r2SCAN predicts that MnNi6Ga5 in Cmmm has a bare plasma frequency ω_pl of 4.71 eV, an rms Fermi velocity ⟨v_F²⟩^(1/2) of 4.82 ×10⁵ m/s, a bulk resistivity × electron mean free path of 11.1 ×10⁻¹⁶ Ω m², a lowest free-carrier plasma energy of 3.92 eV, a maximum plasma energy ħω_p of 5.50 eV and a ρλ product along the best axis of 8.47 ×10⁻¹⁶ Ω m². r2SCAN predicts that BaPbGa4O8 in Imm2 has a theoretical E_g^dir (with SOC) of 3.87 eV. r2SCAN gives ScMgPt6 in P4/mmm a σ_abs/V for a small spherical nanoparticle in water at λ = 400–700 nm of 9.3 μm²/μm³ and a σ_abs/V for a small spherical nanoparticle in water at λ = 700–1350 nm of 5.0 μm²/μm³. r2SCAN gives MgCu2P2 in P-3m1 a shear elastic modulus of 29.0 GPa, a Young modulus of 78.8 GPa, a Poisson ratio of 0.36, a density of 4.53 g/cm³, a bulk modulus under hydrostatic loading of 94.3 GPa and a universal anisotropy factor A_U of 0.99.